Computed values

* isolated system of one neutral titanium atom and one neutral tungsten atom, unrestricted formalism, lowest electronic state obtained: scalar-relativistic MP2 (remark: unlike r2SCAN's) 2M_S at R = 1.5 Å 0.00
* isolated system of one neutral scandium atom and one neutral niobium atom, unrestricted formalism, lowest electronic state obtained: scalar-relativistic r2SCAN (remark: spin-contaminated, so the true ground state's may differ) 2M_S at R = 1.8 Å 0.00
* isolated system of one neutral xenon atom and one neutral lanthanum atom, unrestricted formalism, lowest electronic state obtained: scalar-relativistic CCSD(T) (remark: less sure, as one determinant describes the pair poorly; unlike r2SCAN's) 2M_S at R = 1.4 Å 1
* an isolated pair of neutral Co and Au atoms, lowest electronic state found, spin-unrestricted: scalar-relativistic r2SCAN (remark: spin-contaminated, so the true ground state's may differ) 2M_S at R = 1.1 Å 2, 2M_S at R = 1.4 Å 2, 2M_S at R = 1.5 Å 2
* isolated system of one neutral neon atom and one neutral rhenium atom, unrestricted formalism, lowest electronic state obtained: scalar-relativistic r2SCAN 2M_S at R = 1.2 Å 3, 2M_S at R = 1.3 Å 3, 2M_S at R = 1.4 Å 3, 2M_S at R = 1.5 Å 3, 2M_S at R = 1.6 Å 3, 2M_S at R = 1.8 Å 5
* isolated system of one neutral strontium atom and one neutral gold atom, unrestricted formalism, lowest electronic state obtained: scalar-relativistic r2SCAN 2M_S at R = 2.4 Å 1
* isolated system of one neutral sulfur atom and one neutral selenium atom, unrestricted formalism, lowest electronic state obtained: scalar-relativistic r2SCAN 2M_S at R = 1.1 Å 2, 2M_S at R = 1.2 Å 2, 2M_S at R = 1.3 Å 2, 2M_S at R = 1.4 Å 2, 2M_S at R = 1.5 Å 2, 2M_S at R = 1.6 Å 2
* isolated system of one neutral antimony atom and one neutral lead atom, unrestricted formalism, lowest electronic state obtained: scalar-relativistic r2SCAN (remark: spin-contaminated, so the true ground state's may differ) 2M_S at R = 0.9 Å 1
* isolated system of one neutral chromium atom and one neutral gallium atom, unrestricted formalism, lowest electronic state obtained: scalar-relativistic Hartree-Fock (remark: unlike r2SCAN's) 2M_S at R = 2 Å 7, 2M_S at R = 2.2 Å 7, 2M_S at R = 2.4 Å 7
* isolated system of one neutral copper atom and one neutral gallium atom, unrestricted formalism, lowest electronic state obtained: scalar-relativistic r2SCAN (remark: spin-contaminated, so the true ground state's may differ) 2M_S at R = 1 Å 2
* isolated system of one neutral fluorine atom and one neutral iodine atom, unrestricted formalism, lowest electronic state obtained: scalar-relativistic LDA (remark: unlike r2SCAN's) 2M_S at R = 0.2 Å 0.00
* single uncharged rhodium atom in free space, lowest-energy spin-unrestricted solution found: scalar-relativistic MP2 net number of unpaired spins 1